Within MACE-MPA-0+D3(BJ) (machine-learned potential), Zn3HgCdS3Te2 [Cm] is found to have a formation energy of -0.51 eV atom⁻¹.